DFT results

With DFT-PBEsol, we obtain for the (101) surface plane of platinum palladium germanide (Pt4Pd5Ge4) in I4/m, #87 (7.4 Å film) a workfunction of 5.13 eV.